{"formula": "hafnium telluride (Hf3Te2)", "sg": "No. 139", "case": "free-standing 2D crystal, number of layers: 3", "xc": "HSE06+D3(BJ)", "workfunction [eV]": 4.02}
{"formula": "AlAs2Ga3N2", "sg": "No. 156", "case": "tellurium-for-arsenic substitution (next to 4 Ga), 12.5% Te substitution", "xc": "SCAN", "remark": "doubtful: the cell isn't fully relaxed", "D(E) averaged from about 0.4 eV below to about 0.4 eV above EF [states/eV per atom]": 0.102}
{"formula": "LaAgZn2 intermetallic", "sg": "No. 62", "case": "(001) surface plane, slab thickness = 10.2 Å", "xc": "r²SCAN", "workfunction [eV]": 2.69}
{"formula": "AsGaS2Y4", "sg": "No. 10", "case": "phosphorus-for-sulfur substitution (site 2 of 2), sublattice concentration 1/8", "xc": "HISS", "D(E) averaged from about 0.4 eV below to about 0.4 eV above EF [states/eV per atom]": 0.219}
{"formula": "Al3AsInP3(010) surface", "sg": "No. 8", "case": "slab thickness = 9.9 Å", "xc": "LDA", "EA [eV]": 4.60}
{"formula": "lithium titanium oxide (Li2TiO3)", "sg": "No. 15", "case": "(010) surface plane, slab thickness = 8.6 Å", "xc": "HSEsol", "calculated lowest direct bandgap [eV]": 3.701}
{"formula": "Mo3Co intermetallic", "sg": "No. 223", "case": "iron-for-cobalt substitution, sublattice concentration 1/8", "xc": "MS1", "remark": "doubtful: it includes the strain energy of another functional's geometry", "substitution energy [eV]": -0.01}
{"formula": "MnS2O6F2", "sg": "P-3", "case": "sheet, 1 layer", "xc": "r2SCAN+rVV10", "cleaving energy [J m⁻²]": 0.19}
{"formula": "europium aluminum germanide (EuAl2Ge2)", "sg": "No. 164", "case": "(11-20) surface plane, slab thickness = 4.2 Å", "xc": "HSE12", "remark": "doubtful", "calculated Eg [eV]": 0.88}
{"formula": "hafnium chromium phosphide (HfCrP)", "case": "film with its surfaces parallel to the (001) planes, approximately 8 Å thick", "xc": "r²SCAN", "remark": "doubtful", "D(E) averaged from about 0.2 eV below to about 0.2 eV above EF [states/eV per atom]": 0.611, "DOS spin polarization near EF [%]": 42.42, "largest single-site spin moment (m_max) [μB]": 2.651}
{"formula": "Mg5Zn4", "sg": "I4/mmm", "case": "(100) surface, 4.4 Å film", "xc": "BEEF-vdW", "remark": "doubtful: it includes the strain energy of another functional's geometry", "surface formation energy [J m⁻²]": 0.75}
{"formula": "VMo2 intermetallic", "sg": "No. 63", "case": "(010) surface plane, slab thickness = 19.5 Å", "xc": "vdW-DF2", "remark": "doubtful: the k-mesh, or the interpolation on it, may be too coarse", "D(E) averaged from about 0.2 eV below to about 0.2 eV above EF [states/eV per atom]": 0.759}
{"formula": "barium copper silicide (BaCu2Si)", "sg": "No. 59", "case": "(100) surface plane, slab thickness = 8.3 Å", "xc": "GAM", "remark": "doubtful", "D(E) averaged from about 0.2 eV below to about 0.2 eV above EF [states/eV per atom]": 0.492}
{"formula": "SrCd2 intermetallic", "sg": "No. 74", "case": "(110) surface plane, slab thickness = 6.4 Å", "xc": "r2SCAN+D3(BJ)-ATM", "surface formation energy [J m⁻²]": 0.86}
{"formula": "S4Se4TaW3", "sg": "No. 8", "case": "chlorine-for-selenium substitution (site 4 of 4), sublattice concentration 1/8", "xc": "SevenNet-0 (machine-learned potential)", "remark": "doubtful: it includes the strain energy of another functional's geometry", "substitution energy [eV]": -0.45}
{"formula": "zirconium titanium carbide (Zr2Ti2C3)", "sg": "No. 12", "case": "(010) surface plane, slab thickness = 8.1 Å", "xc": "SevenNet-l3i5 (machine-learned potential)", "surface formation energy [J m⁻²]": 2.58}
{"formula": "YFe4Ni8", "sg": "C2/m", "xc": "r²SCAN", "a-axis lattice constant [angstrom]": 9.525, "b lattice parameter [angstrom]": 8.290, "c [angstrom]": 4.691}
{"formula": "CuGePS(11-20) surface", "sg": "No. 160", "case": "slab thickness = 7.5 Å", "xc": "SOGGA", "VBM depth below vacuum [eV]": 5.06}
{"formula": "IrPt3 intermetallic", "sg": "No. 221", "case": "neutral hydrogen at an interstitial site, supercell of 32 atoms", "xc": "GGA-PBEsol", "D(E) averaged from about 0.4 eV below to about 0.4 eV above EF [states/eV per atom]": 1.352}
{"formula": "Ir2Co5 intermetallic", "sg": "No. 166", "xc": "GGA-PBEsol", "lowest zone-centre optic mode frequency (negative when imaginary) [cm-1]": 52.07}
{"formula": "Ag2SeSiTe2(010) surface", "sg": "No. 36", "case": "slab thickness = 7.4 Å", "xc": "LDA", "VBM depth below vacuum [eV]": 5.42}
{"formula": "Sr2IrAuIn4 intermetallic", "sg": "No. 38", "xc": "r²SCAN", "D(E) averaged from about 0.2 eV below to about 0.2 eV above EF [states/eV per atom]": 0.477}
{"formula": "lanthanum ruthenium germanide (LaRuGe)", "sg": "No. 129", "case": "(100) surface plane, slab thickness = 17.2 Å", "xc": "HISS", "remark": "doubtful: it includes the strain energy of another functional's geometry", "surface formation energy [J m⁻²]": 1.29}
{"formula": "lanthanum iridium tin antimonide (LaIr2SnSb)", "sg": "No. 129", "case": "(100) surface plane, slab thickness = 8.8 Å", "xc": "r2SCAN+SOC", "surface formation energy [J m⁻²]": 1.05}